When a neutral Ag-on-Cu antisite defect in AgCuNiAl [F$\bar{4}$3m] (supercell of 32 atoms) is calculated with PBE, the electronic density of states near the Fermi level (within about 0.4 eV) is 0.406 states/eV per atom.
We ran PET-OMat-S (machine-learned potential) on Al$_{3}$GaSb$_{4}$ [P$\bar{4}$3m] and found that its transverse sound velocity v$_{t}$ of the polycrystalline aggregate is 2.572 km s⁻¹ and its θ$_{D}$ from elastic constants is 273.0 K.
We ran PBEsol on a (100) slab of LaCuCoGe$_{2}$ [I$\bar{4}$m2] (6.2 Å thick film) (remark: doubtful) and found that its highest spin moment of any atom is 0.000 Bohr magnetons.
When potassium tetrachloroplatinate [P4/mmm] is calculated with r2SCAN, the lattice constant a is 7.032 Å and the unit-cell edge length c is 4.126 Å. As measured, K2PtCl4 (P4/mmm) has a = 6.99, c = 4.13 Å (K2PtCl4 type).
When the neutral Pt vacancy in Sn$_{2}$PtS$_{4}$Se$_{2}$ [P$\bar{3}$m1] (supercell of 36 atoms) is calculated with LDA, the calculated gap between the highest occupied and lowest unoccupied levels is 0.039 eV.
We ran LDA on a sheet of GeSb2STe3 (remark: doubtful) and found that its EA is 4.32 eV.
We ran PBEsol+D3(BJ)+U on an ultrathin sheet of H$_{2}$ZnO$_{2}$ [P$\bar{3}$m1] (4-layer slab) and found that its EA is 1.28 eV.
We ran HSEsol on HfPbSi$_{4}$N$_{8}$ [P1] and found that its calculated energy gap is 1.90 eV.